| Crystal | Symmetry | Case | Functional | Remark | Result | expt. |
|---|---|---|---|---|---|---|
| orthorhombic Sc5 Te2 V1 Zr1 | No. 38 | - | PET-MAD-S 1.6 (machine-learned potential) | - | transverse elastic wave velocity in the polycrystal 2.649 km/s; elastic Debye temperature θD 310.6 K | - |
| rhombohedral Ag1 Cl2 Li1 | No. 166 | - | DFT (PBEsol) | - | lattice parameter a 3.663 Å; unit-cell edge length c 21.92 Å | - |
| trigonal Ta1 W2 | No. 164 | niobium substitutional on tantalum, 1/9 substitution | DFT (PBE) | - | lattice parameter a 4.550 Å; unit-cell edge length c 2.798 Å; ⟨d⟩ from the doped site to its 8 NNs 2.792 Å; relative change in volume per atom -0.020 % | - |
| La1 Sr1 | - | (11-20) film, t ≈ 12 Å, outermost Sr atoms replaced with Ba | DFT (PBEsol) | - | average nearest-neighbor distance 3.588 Å; thickness between the outermost atoms 10.87 Å; nearest-neighbour separation between a substitutional atom and the host film 3.970 Å | - |
| rhombohedral Al1 O6 Sc1 Y2 | No. 146 | - | MACE-MPA-0 (machine-learned potential) | - | volume 11.9 Å3/atom | - |
| monoclinic Rh1 Ru1(001) slab | No. 12 | 12.3 Å thick film | DFT (r2SCAN) | - | average nearest-neighbor distance 2.612 Å; film thickness t from the outermost nuclear positions 10.56 Å; smallest interatomic separation 2.593 Å | - |
| alpha-Si3N4 | - | neutral nitrogen vacancy (site 1 of 4), 28-atom supercell | PBE+D4 | - | cell spin magnetic moment 1 Bohr magnetons; largest local spin magnetic moment μ_spin 0.492 Bohr magnetons | - |
| monoclinic C3 Hf5 N3 Zr1 | No. 8 | - | DFT-LDA | - | D_calc 12.61 g cm⁻³; average nearest-neighbor distance 2.242 Å; lattice parameter a 12.07 Å; lattice parameter b 3.166 Å; unit-cell edge length c 7.678 Å; β angle of the conventional unit cell 107.6 degrees | - |
| tetragonal As2 In3 P1 | No. 119 | neutral arsenic self-interstitial, 30-atom supercell at -1.5% equibiaxial strain parallel to (001), pure elements as reservoirs | revPBE | doubtful: it includes the strain energy of another functional's geometry | defect formation energy 3.57 eV | - |
| BiSb3Se2Te4 | Cm | sheet, 2 layers | PBE+D3(BJ) | - | electron affinity (EA) 4.37 eV | - |
| monoclinic In1 N3 Sc1 Y1 | No. 12 | - | DFT (PBEsol) | - | computed minimum direct band gap 1.466 eV | - |
| monoclinic Ga1 In3 S4 | No. 6 | - | WC | doubtful: it includes the strain energy of another functional's geometry | E_mix (ref. InS and GaS, both Pnnm) 8.884 meV/atom | - |
| trigonal Cu1 S2 Sc1 | No. 156 | - | SevenNet-0+D3(BJ) (machine-learned potential) | - | heat of formation -1.41 eV/atom | - |
| wurtzite MgSe(11-20) slab | - | 4.2 Å thick film | PET-OMat-S (machine-learned potential) | - | surface energy per unit area 0.36 J/m^2 | - |
| trigonal Hf1 Se1 Te1 | No. 156 | sheet, number of layers: 1 | DFT (r2SCAN) | - | electronic DOS in a window of about ±0.2 eV centered on the Fermi energy 0.131 states/eV per atom | - |
| Ta6CN5 | Amm2 | (010) surface, 13.7 Å film | RPBE | - | electronic DOS in a window of about ±0.2 eV centered on the Fermi energy 0.310 states/eV per atom | - |
| rhombohedral Bi | R-3m | (11-20) surface, 9.2 Å film | DFT (PBE) | - | surface energy per unit area 0.32 J/m^2 | Bi (phase not stated): mean surface energy = 0.501 J/m² (509 to 518 K) |
| Nb4C3 | R-3m | (11-20) surface, 6.2 Å film | DFT (PBE) | doubtful: it includes the strain energy of another functional's geometry | surface energy per unit area 3.11 J/m^2 | - |
| cubic As1 Br3 Ca3 | No. 221 | - | PET-OMat-S (machine-learned potential) | - | heat of formation -1.87 eV/atom | - |
| hexagonal Ge1 Sn1(11-20) slab | No. 186 | 4.3 Å layer with hydrogen surface passivation | PBE+D3(BJ) | doubtful: it includes the strain energy of another functional's geometry | γ (relative to bulk and molecular H2) 0.533 J/m^2 | - |
| L12 Ag3In | - | - | r2SCAN+SOC | - | computed VBM–CBM gap 0.00 eV | - |
| trigonal Mg2 N2 Sr1(11-20) slab | No. 164 | 7.3 Å thick film | DFT-LDA | - | computed minimum direct band gap 0.661 eV | - |
| tetragonal Au1 Hf2(001) slab | No. 139 | 5.9 Å thick film | DFT-LDA | - | electronic DOS in a window of about ±0.2 eV centered on the Fermi energy 2.092 states/eV per atom | - |
| InAlSb2 | R3m | (11-20) surface, 4.5 Å film | PET-OMat-S (machine-learned potential) | - | surface energy per unit area 0.36 J/m^2 | - |
| monoclinic Br2 Cr1 | No. 12 | - | MACE-MPA-0+D3(BJ) (machine-learned potential) | not the ground state | volume 26.2 Å3/atom | - |
| trigonal As1 In2 P1(11-20) slab | No. 156 | 4.2 Å thick film | MACE-MPA-0 (machine-learned potential) | - | surface energy per unit area 0.41 J/m^2 | - |
| monoclinic Co6 Cu6 P7 Zr2 | No. 6 | carbon substitutional on phosphorus (site 6 of 7), dopant: C, 14.3% | DFT (PBE) | - | electronic DOS in a window of about ±0.4 eV centered on the Fermi energy 0.530 states/eV per atom; spin polarization near EF -2.40 %; cell spin magnetic moment 0.830 Bohr magnetons; largest local spin magnetic moment μ_spin 0.295 Bohr magnetons | - |
| NbWS3Te | P3m1 | neutral W vacancy, 24-atom cell, from the pure elements | DFT-LDA | doubtful: it includes the strain energy of another functional's geometry | defect formation energy 6.20 eV | - |
| half-Heusler YAuSn(110) slab | - | 4.7 Å thick film | DFT (PBE) | - | electron affinity (EA) 3.48 eV | - |
| zincblende HfC | No. 216 | neutral hafnium vacancy, 32-atom simulation cell, Hf-rich chemical potentials | DFT (PBE) | doubtful: it includes the strain energy of another functional's geometry | defect formation energy 8.17 eV | - |
| orthorhombic Ni1 Sb2(010) slab | No. 58 | 9.6 Å thick film | DFT (PBE) | - | surface energy per unit area 0.72 J/m^2 | - |
| monoclinic Ag2 Bi1 O3 | No. 7 | neutral silver vacancy (site 1 of 4), relative to the pure elements, supercell of 24 atoms | MACE-MPA-0 (machine-learned potential) | doubtful | defect formation energy 0.63 eV | - |